DFT results

When In3AlNSb3 (Pmm2) is calculated with PBE, the longest In–neighbour distance in the first coordination sphere is 2.829 angstrom.